Computed values

crystal & space group & case & method & remark & result & expt. \\
\hline
Fe$_{4}$PdAl$_{5}$ & P4/mmm, #123 & - & WC & - & density of states within about 0.2 eV of the Fermi level 0.856 states/eV per atom; spin polarisation near the Fermi level -57.61 %; largest spin moment on one atom 0.755 μB & - \\
NbCu$_{3}$ & Pm$\bar{3}$m, #221 & on the lattice of NbRu3 & MGGAC & doubtful & density of states within about 0.2 eV of the Fermi level 1.655 states/eV per atom; largest spin moment on one atom 0.003 μB & - \\
Ca$_{2}$Pd$_{3}$AgGa$_{4}$ & P$\bar{4}$m2, #115 & - & r2SCAN meta-GGA & - & density of states within about 0.2 eV of the Fermi level 0.500 states/eV per atom & - \\
Ca$_{2}$Ir$_{3}$As$_{4}$ & P4mm, #99 & - & r2SCAN meta-GGA & - & density of states within about 0.2 eV of the Fermi level 0.349 states/eV per atom & - \\
L10 TiIr & - & -1.6% uniaxial strain along [110] & DFT (PBEsol) & - & density of states within about 0.2 eV of the Fermi level 0.975 states/eV per atom; mean Fermi velocity 4.355 10⁵ m/s; energy relative to the unstrained cell 2.493 meV/atom; uniaxial stress, positive in tension -3.236 GPa & - \\
ScSb & Pm-3m & - & r2SCAN meta-GGA & - & density of states within about 0.2 eV of the Fermi level 1.038 states/eV per atom & - \\
Hf$_{2}$TaSe$_{4}$Te$_{2}$ & C2/m, #12 & +1.5% shear strain between [010] and [001] & HSE06+D3(BJ) & - & density of states within about 0.2 eV of the Fermi level 0.223 states/eV per atom & - \\
Nb$_{5}$CN$_{4}$ & R$\bar{3}$m, #166 & at 5 GPa & r2SCAN meta-GGA & - & density of states within about 0.2 eV of the Fermi level 0.395 states/eV per atom & - \\
Sc6MgZnO2 & Fm-3m & - & r2SCAN+D3(BJ) & - & density of states within about 0.2 eV of the Fermi level 0.471 states/eV per atom & - \\
Mg$_{6}$BiSbN & F$\bar{4}$3m, #216 & - & DFT-LDA & - & density of states within about 0.2 eV of the Fermi level 0.400 states/eV per atom & - \\
CoAg4Cu3 & P3m1 & - & mTASK & - & density of states within about 0.2 eV of the Fermi level 0.331 states/eV per atom; spin polarisation near the Fermi level -23.87 %; largest spin moment on one atom 2.123 μB & - \\
UPdIn & P$\bar{6}$2m, #189 & - & r2SCAN meta-GGA & - & density of states within about 0.2 eV of the Fermi level 1.043 states/eV per atom; spin polarisation near the Fermi level 46.62 %; largest spin moment on one atom 2.471 μB & ordered moment = 1.5 μB (ZrNiAl type, single crystal, for U, square-up +-++- structure below 8.5 K, neutron diffraction) \\